First-principles data

TiSb₂ [I4/mcm, No. 140], (101) face, 8.7 Å film by PET-OMAD-S (machine-learned potential) => surface energy 0.99 J/m²
Ti3C2Si [P63/mmc] by LAK => density of states within about 0.4 eV of the Fermi level 0.299 states/eV per atom
MgSnN₂ [P6̄m2, No. 187] by DFT (PBE) => lattice constant a 3.737 Å, lattice constant c 4.400 Å, density 5.337 g/cm³, mean distance to the nearest neighbour 2.158 Å, shortest distance between two atoms 2.158 Å
SbOBr [P4/nmm], sheet, 2 layers by r2SCAN+rVV10 => electron affinity 5.04 eV